Calculations on tetragonal NaCuMgSnSe4 (I-4, no. 82) with PBEsol yield a B0 of 44 GPa.
Calculations on trigonal NaGaSe2 (P-3m1, no. 164) with PET-OMat-S (machine-learned potential) yield a B0 of 43 GPa.